Formula & System & Method & Remark & Thermochemical reaction threshold ΔE(0 K) [eV] \\
\hline
dipolar dissociation (DD) channel e⁻ + TaCl$_4$I → I⁻ + [TaCl$_4$]⁺ + e⁻ (gas phase) & - & PBE0-D3(BJ)//ωB97X-D3(BJ) & not checked against measurements & 6.38 \\
gas-phase dissociative ionization e⁻ + Ru(CO)3(NMe3) → Ru(CO)2(NMe3) + CO⁺ + 2 e⁻ & - & PBE0-D3(BJ)//ωB97X-D3(BJ) & not checked against measurements & 15.78 \\
dissociative (e,2e) reaction of gas-phase SiOBr leading to neutral SiO and the Br⁺ ion & - & PBE0-D3(BJ)//ωB97X-D3(BJ) & not checked against measurements & 13.21 \\
gas-phase dissociative ionization e⁻ + SnMe3(CH2Ph) → SnMe2(CH2Ph) + CH3⁺ + 2 e⁻ & - & r2SCAN-D4//ωB97X-D3(BJ) & not checked against measurements & 12.77 \\
dipolar dissociation (DD) channel e⁻ + CClBrI$_2$ → I⁻ + [CClBrI]⁺ + e⁻ (gas phase) & - & B2GP-PLYP-D3(BJ)//ωB97X-D3(BJ) & not checked against measurements & 6.41 \\
the gas-phase ion-pair formation e⁻ + Se(NEtMe)(OH) → Se(OH)⁻ + NEtMe⁺ (rearranged) + e⁻ & - & r2SCAN-D4//ωB97X-D3(BJ) & not checked against measurements & 5.74 \\
dissociative electron ionisation of isolated Sn(O$_2$CH) (products: Sn⁺, O$_2$CH, 2 e⁻) & - & B2GP-PLYP-D3(BJ)//ωB97X-D3(BJ) & not checked against measurements & 11.34 \\
gas-phase dissociative electron attachment e⁻ + TaCl4(NHMe) → TaCl4 + NHMe⁻ & - & B2GP-PLYP-D3(BJ)//ωB97X-D3(BJ) & not checked against measurements & 3.24 \\
neutral loss of OH on electron ionization of gaseous Y(OH)$_2$ (products: Y(OH)⁺ + OH + 2 e⁻) & - & r2SCAN-D4//ωB97X-D3(BJ) & not checked against measurements & 11.06 \\
gas-phase dissociative ionization e⁻ + Ir(Me-amd)(CO)2 → Ir(Me-amd)(CO) + CO⁺ + 2 e⁻ & Me-amd: N,N'-dimethylacetamidinato & ωB97M-V//ωB97X-D3(BJ) & not checked against measurements & 16.92 \\
gas-phase dissociative ionization e⁻ + SiF2(OEt) → SiF2⁺ + OEt + 2 e⁻ & - & PBE0-D3(BJ)//ωB97X-D3(BJ) & not checked against measurements; a structure keeps a stray imaginary mode & 13.43 \\
gas-phase DEA channel GeH$_2$(thf) + e⁻ → H⁻ + GeH(thf) & thf: tetrahydrofuran & ωB97M-V//ωB97X-D3(BJ) & not checked against measurements & 2.25 \\
gas-phase dissociative electron attachment e⁻ + Al(Me-amd) → Al + Me-amd⁻ & Me-amd: N,N'-dimethylacetamidinato & PBE0-D3(BJ)//ωB97X-D3(BJ) & not checked against measurements & 2.66 \\
gas-phase dissociative ionization e⁻ + SbEt → Sb⁺ + C2H5 + 2 e⁻ & - & r2SCAN-D4//ωB97X-D3(BJ) & not checked against measurements; an atom's spin-orbit lowering may be too small & 10.67 \\
dipolar dissociation (DD) channel e⁻ + MgFCl → F⁻ + [MgCl]⁺ + e⁻ (gas phase) & - & r2SCAN-D4//ωB97X-D3(BJ) & not checked against measurements & 10.36 \\
gas-phase dissociative ionization e⁻ + Te(NHMe)2 → Te(NHMe)⁺ + NHMe + 2 e⁻ & - & PBE0-D3(BJ)//ωB97X-D3(BJ) & not checked against measurements; a ground state's spin is unsure & 9.70 \\
gas-phase dissociative ionization e⁻ + GeMe2(SiH3) → GeMe(SiH3) + CH3⁺ + 2 e⁻ & - & r2SCAN-D4//ωB97X-D3(BJ) & not checked against measurements & 12.41 \\
dissociative (e,2e) reaction of gas-phase SeO$_2$F leading to neutral SeOF and the O⁺ ion & - & CCSD(T)//ωB97X-D3(BJ) & not checked against measurements & 16.00 \\
gas-phase dissociative electron attachment e⁻ + BHMeCl → BHCl + CH3⁻ & - & PBE0-D3(BJ)//ωB97X-D3(BJ) & not checked against measurements & 4.49 \\
the gas-phase ion-pair formation e⁻ + GeMe(NH2) → Ge(NH2)⁺ + CH3⁻ + e⁻ & - & PBE0-D3(BJ)//ωB97X-D3(BJ) & not checked against measurements & 9.64 \\
dissociative (e,2e) reaction of gas-phase AlHBr leading to neutral AlH and the Br⁺ ion & - & r2SCAN-D4//ωB97X-D3(BJ) & not checked against measurements & 15.16 \\
neutral loss of NH$_2$ on electron ionization of gaseous HfCl(NH$_2$)$_2$ (products: HfCl(NH$_2$)⁺ + NH$_2$ + 2 e⁻) & - & B2GP-PLYP-D3(BJ)//ωB97X-D3(BJ) & not checked against measurements & 11.30 \\
the gas-phase ion-pair formation e⁻ + Nb(NtBu)(OH) → Nb(OH)⁻ + NtBu⁺ (rearranged) + e⁻ & - & PBE0-D3(BJ)//ωB97X-D3(BJ) & not checked against measurements; a ground state's spin is unsure & 10.52 \\
dissociative (e,2e) reaction of gas-phase GeCl$_3$Br leading to neutral GeCl$_2$Br and the Cl⁺ ion & - & B2GP-PLYP-D3(BJ)//ωB97X-D3(BJ) & not checked against measurements & 16.60 \\
gas-phase dissociative electron attachment e⁻ + SnMe3(NEt2) → SnMe2(NEt2)⁻ + CH3 & - & ωB97M-V//ωB97X-D3(BJ) & not checked against measurements & 1.16 \\
gas-phase dissociative electron attachment e⁻ + PO(OMe)2 → P(OMe)2 + O⁻ & - & r2SCAN-D4//ωB97X-D3(BJ) & not checked against measurements & 4.09 \\
gas-phase dissociative electron attachment e⁻ + Mo(NtBu)2Cl2 → Mo(NtBu)Cl2 + NtBu⁻ & - & r2SCAN-D4//ωB97X-D3(BJ) & not checked against measurements; the double hybrid and the other functionals disagree & 4.18 \\
gas-phase ion-pair formation e⁻ + Nb(NtBu)H → NbH⁻ + NtBu⁺ (rearranged) + e⁻ & - & B2GP-PLYP-D3(BJ)//ωB97X-D3(BJ) & not checked against measurements; a ground state's spin is unsure; spin-contaminated & 11.13 \\
gas-phase dissociative ionization e⁻ + MoCp2(OH) → MoCp(OH) + Cp⁺ + 2 e⁻ & - & PBE0-D3(BJ)//ωB97X-D3(BJ) & not checked against measurements & 11.35 \\
the gas-phase ion-pair formation e⁻ + V(NMe2) → V⁺ + NMe2⁻ + e⁻ & - & r2SCAN-D4//ωB97X-D3(BJ) & not checked against measurements & 9.47 \\
gas-phase DEA reaction OsF$_5$ + e⁻ → OsF$_4$⁻ + F & - & B2GP-PLYP-D3(BJ)//ωB97X-D3(BJ) & not checked against measurements & -0.88 \\
the gas-phase dissociative electron attachment e⁻ + ZnMe(vinyl) → ZnMe⁻ + C2H3 & - & CCSD(T)//ωB97X-D3(BJ) & not checked against measurements & 2.74 \\